## TiTa2O6 in C2/m, (10-1) surface
DFT-r2SCAN results
surface energy γ: 1.06 J m-2

## Sm2FeGe4 in Amm2, (100) surface
DFT-r2SCAN results
surface energy γ: 1.06 J m-2

## hexagonal Ti5Si3(10-11) surface
DFT-r2SCAN results
surface energy γ: 2.36 J m-2

## monoclinic YAlSe3(201) surface in Pm
r²SCAN+rVV10 results
remark: perhaps lowered by a distortion
surface energy γ: 0.51 J m-2